According to DFT (LDA), the (111) surface of Au (Fm-3m) (7.0 Å film) has an electron work function of 5.64 eV. Experiment gives the (111) surface of Au (Fm-3m) a work function of 5.33 eV (single crystal, (111) face, recommended from several methods). According to DFT-PBEsol, the (110) surface of Li2RhGa (F-43m) (4.2 Å film) has an electron work function of 3.45 eV.